Calculated properties

HISS predicts that a technetium substitutional on hafnium in monoclinic hafnium oxide (space group P21/c) (total magnetization (μB): 2 for q = +1, 3 for q = 0) (remark: such values missed their lab check) has a vertical PL energy, conduction band electron captured by the defect at q = +1 of 2.73 eV and a vertical defect-to-conduction-band transition energy, initial charge 0 of 5.88 eV.